1. SiFCl⁺ + F + 2e⁻ channel in electron ionization of gaseous SiF2Cl: PBE0-D3(BJ)//ωB97X-D3(BJ) (remark: not checked against measurements) minimum energy thermochemically required for the reaction at 0 K 14.55 eV
2. a-InGaZnO4, O atom (bonded to 3 In; 2.76 Å from the defect) at interstitial H (charge -1; as H on metal; nearest metals Ga at 1.6 Å, Ga at 2.6 Å, In at 2.7 Å, Zn at 2.9 Å and Ga at 3.0 Å): HSE06 on r²SCAN geometries (remark: such values missed their lab check; a learned potential made the glass; usually not the lowest form at this charge) ¹⁷O quadrupolar coupling constant C_Q 5.00 MHz
3. oxidation of the Ga–P bond in the GaP cluster model GaCl2(H2O)-PH2 by H2O2 in aqueous solution, with 3 extra water molecules treated explicitly, 1 mol L⁻¹ etchant, oxidation via a multistep mechanism: r²SCAN-D4/SMD//B3LYP-D4 (remark: this method missed its lab check; includes the metal's uptake of water; the metal may hold too few waters) ΔG‡ of TS4 (Ga–P bond scission) measured from the separated reactants at 25 °C -304.8 kJ/mol, Gibbs energy ΔG of the post-reactive complex relative to the reactants at infinite separation (25 °C) -342.3 kJ/mol
4. gas-phase ion-pair formation e⁻ + GeMe3(CF3) → GeMe2(CF3)⁺ + CH3⁻ + e⁻: ωB97M-V//ωB97X-D3(BJ) (remark: not checked against measurements) minimum energy thermochemically required for the reaction at 0 K 10.64 eV
5. O vacancy near the interface of SiO2 on the polar faces of GaN, 5.8 Å inside the a-SiO2 layer, measured from interface 1 with the Ga-face (0001) of GaN, site bonded to 2 Si atoms, with the Fermi level at the GaN VBM and the O2 molecule as the chemical-potential reference: HISS (remark: one site in one model; includes a wider rearrangement of the stack; not converged with the cell's size; not checked against measurements) defect formation energy in charge state +1 4.63 eV
6. amorphous Al2O3 with 7.2×10¹⁴ OH/cm², reaction O-H* + Ru(EtCp)2 → O-Ru(EtCp)* + EtCpH (Ru(EtCp)2 = bis(ethylcyclopentadienyl)ruthenium) at a full inhibitor layer of acetylacetone (enol) (bound by Hacac + OH* → C5H7O2* + H2O; 3.6 per nm²), 1.11 nm² supercell, gas pressure 10 Pa: transition-state theory on ωB97M-V//r²SCAN+rVV10 (remark: not checked against measurements; crowded by its periodic images; from a constrained structure, not a true saddle; one patch of a glass that a learned potential made; the final products' energy is unknown; the slab has a lower form; with estimated vibrations) log₁₀ of the net reaction rate per surface site (s⁻¹) at 150 °C, side reactions ignored -50.3, log₁₀ of the net reaction rate per surface site (s⁻¹) at 250 °C, side reactions ignored -41.2, log₁₀ of the net reaction rate per surface site (s⁻¹) at 350 °C, side reactions ignored -35.0
7. Si(001)-(2×1) surface terminated with hydrogen except at the reaction site, band of the symmetric Si-Cl stretch of Cl bonded to Si (mixed with the symmetric Ge-Si stretch of Si bonded to two Cl and two Ge; one mode per cell) at the reacting site after the step SiCl2(g) → SiCl2* (at the two atoms of one dimer (bare Ge and bare Ge)), cell covering 2.4 square nanometres: rev-vdW-DF2 (remark: not checked against measurements; the product may have lower forms) IR intensity per cell with the field normal to the surface 81 km/mol
8. reaction PHF2(g) + e⁻ → PHF(g) + F⁻(g): ωB97M-V//ωB97X-D3(BJ) (remark: not checked against measurements) minimum energy thermochemically required for the reaction at 0 K 1.91 eV
9. zinc-blende GaP [F-43m], interstitial Zn: r2SCAN (remark: the guest may have taken a host atom's site; this charge state isn't settled) distance between Zn and its nearest neighbor P in the 0 charge state 2.23 Å
10. the gas-phase dissociative electron attachment e⁻ + IrH(CO)2 → Ir(CO)2 + H⁻: r²SCAN-D4//ωB97X-D3(BJ) (remark: not checked against measurements; includes a large, rough spin-orbit shift) minimum energy thermochemically required for the reaction at 0 K 2.23 eV
11. Sb-doped zinc-blende GaN (8.33% of cations replaced), fully relaxed Ga44Sb4N48 supercell, one special quasi-random structure: r²SCAN+rVV10 (remark: not checked against measurements) relative energy (wurtzite phase = 0) 17.4 meV per formula unit
12. 3C-silicon carbide [F-43m], v_Si-H_i complex, 3C polytype, charge -1, spin 1, about C3v symmetry, nucleus: C with 1 H at 1.10 Å and 3 Si at 1.86 Å, 3.31 Å from the atom with the most spin: r²SCAN on HSE06 geometries ∫(ρ↑ − ρ↓) dV over the atom's Voronoi cell 0.006 electrons
13. In-Ga-Zn oxide (amorphous, 2:1:2 metal atomic ratio), In atom (neighbours O at 2.12, 2.14, 2.20 and 2.38 Å; H at 1.74 Å; nearest metal Zn at 3.10 Å; 1.74 Å from the defect) at an O vacancy holding one H (charge -1; as H on metal; the missing O was bonded to 3 In; nearest metals In at 2.1 Å, In at 2.1 Å, In at 2.2 Å, Ga at 3.3 Å and In at 3.3 Å): LAK ΔSCF on r²SCAN geometries (remark: not checked against measurements; a learned potential made the glass; metals trap two of the electrons, and in HSE06 such forms are almost never as stable as charge +1; without the cell's charged background, about 0.2 eV higher per unit of positive charge) indium 3d core-level binding energy minus its mean value in the film without defects -0.12 eV
14. interstitial hydrogen in amorphous indium gallium zinc oxide (In:Ga:Zn = 3:1:1), average for O sites with 2 In, 1 Ga and 1 Zn nearest neighbors: r2SCAN (remark: a learned potential made the glass; not checked against measurements) ΔE vs the average O site for the +1 charge state 0.12 eV
15. h-BN [P63/mmc], interstitial Mo: HSE06 (remark: a lower state may be missing; this method missed its lab check on levels) zero-phonon line energy E_ZPL for capture of an electron by the defect with charge +1 2.77 eV, lattice reorganization energy λ (e⁻ capture, initial q = +1) 0.30 eV, average vibrational quantum for electron capture by a centre of charge +1 132 meV, S (Huang–Rhys, lower bound) for e⁻ capture at q = +1 2.3, configuration-coordinate crossing-point barrier for electron capture by the +1 charge state 5.07 eV, luminescence peak if a centre of charge +1 captures an electron radiatively 2.47 eV
16. α-cristobalite SiO2(101) surface with 4.9 single silanol groups per nm², C atom (in C9H17HfN2O3; bonded to H and 2 C; C-C 1.34 to 1.48 Å) of the adsorbed product of the step O-Hf(C5H5)(NMe2)2* + O3 → O-Hf(NMe2)2(C5H5O3)* (earlier: HfCp(NMe2)3 binds at O-H and loses NMe2 as HNMe2), coverage 0.61 × 10¹⁴ cm⁻²: r²SCAN ΔSCF on r²SCAN+rVV10 geometries (remark: not checked against measurements; the product may have lower forms) shift in carbon 1s binding energy from that of carbon bonded to H, 2 C and Hf in gaseous cyclopentadienyltris(dimethylamido)hafnium 0.13 eV, initial-state part of the C 1s shift (relative to C bonded to H, 2 C and Hf in gaseous HfCp(NMe2)3) 0.51 eV, final-state (screening) part of the C 1s shift (relative to C bonded to H, 2 C and Hf in gaseous HfCp(NMe2)3) -0.38 eV
17. gaseous RuOF3, name: trifluorooxoruthenium: ωB97M-V//ωB97X-D3(BJ) (remark: not checked against measurements) IP_vert 11.50 eV, adiabatic IP 11.15 eV, E(neutral) − E(anion) with both at the neutral equilibrium geometry 3.09 eV
18. reactant complex of the gas-phase ligand exchange Ru(C2H5)Cp(CO)2 + AlH3 → RuHCp(CO)2 + AlH2(C2H5), spin multiplicity 1: r²SCAN-D4//ωB97X-D3(BJ) (remark: not checked against measurements) ΔH_298 with respect to the isolated reactants -45.8 kJ/mol
19. cation-codoped polar orthorhombic HfO2 containing In (6.25% of cation sites) and Nb (6.25% of cation sites), zero stress, single Hf28In2Nb2O64 SQS cell, homogeneous polarization switching with polar and spacer layers interchanged: r2SCAN (remark: the same calculation in r2SCAN+rVV10 missed its lab check; real films switch at far lower fields) intrinsic switching field from the maximum slope of the energy path, forward 18.8 MV/cm, intrinsic Ec from the steepest slope of the path (backward) 18.0 MV/cm
20. Al(N(CH3)2)2 adsorbed on Al-terminated γ-TiAl(110): rev-vdW-DF2 net QTAIM charge on the adsorbate -0.80 e, ΔΦ upon adsorption (1 adsorbate per 1.37 nm²) -0.84 eV, ω_max of the adsorbate (harmonic) 2986 cm⁻¹
21. deposition of NiSi2(s) from Ni(CO)4(g) and 2 SiH4(g), releasing 4 CO(g) and 4 H2(g): RPBE//rev-vdW-DF2 (remark: this method missed its lab check, putting depositions too far uphill) ΔE_rxn (electronic) 1.70 eV, Gibbs reaction energy at 200 °C, all gases at 1 bar each -1.50 eV, Gibbs reaction energy at 300 °C, all gases at 1 bar each -2.10 eV, Gibbs reaction energy at 400 °C, all gases at 1 bar each -2.70 eV
22. amorphous Ta45Si30N25, melt-quenched: r²SCAN on PBEsol geometries (remark: a learned potential made the glass) estimated proportion of the projected density of states (PDOS) at EF due to Ta 85 %, estimated proportion of the projected density of states (PDOS) at EF due to Si 8 %, estimated proportion of the projected density of states (PDOS) at EF due to N 7 %
23. gas-phase dissociative ionization e⁻ + ScCl3(NCMe) → ScCl2(NCMe)⁺ + Cl + 2 e⁻, NCMe: acetonitrile: ωB97M-V//ωB97X-D3(BJ) (remark: not checked against measurements) minimum energy thermochemically required for the reaction at 0 K 11.03 eV
24. In-Ga-Zn oxide (amorphous, 5:1:6 metal atomic ratio), H atom (neighbours Zn at 1.77 Å (which has 3 O), Zn at 1.78 Å (5 O), Zn at 1.80 Å (5 O); nearest O at 2.40 and 2.46 Å) at interstitial H (charge 0; as H on metal; nearest metals Zn at 1.8 Å, Zn at 1.8 Å, Zn at 1.8 Å, In at 2.9 Å and Zn at 3.3 Å): LAK on r²SCAN geometries (remark: a learned potential made the glass; the structure isn't a minimum in HSE06; this form is never the stable one in HSE06) A_iso(¹H) 409 MHz, principal hyperfine parameter Aii of ¹H (smallest in magnitude) 408 MHz, second-strongest principal hyperfine coupling to the hydrogen-1 nucleus 409 MHz, ¹H hyperfine coupling tensor principal component (largest in magnitude) 410 MHz